Simulation summary

HSE06 gives the C interstitial near the SiO2/4H-SiC(11-20) interface (d = 0.7 Å into 4H-SiC (interface 2), q = +2: 1 C + 3 Si bonded, q = -2: 1 C + 3 Si bonded) (remark: one site in one model; shallow levels aren't counted; includes a wider rearrangement of the stack; the defect moves or rebonds away from this site; its depth differs with its charge) a stable charge with the Fermi level at the VBM of 4H-SiC of 2 e and a stable charge with the Fermi level at the CBM of 4H-SiC of -2 e.